First-principles data

three-coordinated Si bonded to one Ge, one O and one Si near the interface of HfO₂/SiO₂ on Si₀.₅Ge₀.₅(001) biaxially strained to Si, 0.4 Å into the Si0.5Ge0.5 from interface 4, the lower (001) face of Si0.5Ge0.5 against SiO2, total charge 0, reaction: Si-H + H′2 → Si-H′ + HH′; r²SCAN+rVV10 (remark: one path at one site in one model; the products have a lower arrangement; the same calculation in HSE06 missed its lab check); energy of the final state relative to the neutral passivated site alone and H2 in the gas 0.41 eV